Within PBEsol, a thin (11-20)-oriented layer of LaFe2Si (about 8 Å thick (on the ordered crystal's own axes), with Ni for the outermost Fe) is found to have a work function φ of 3.8 eV.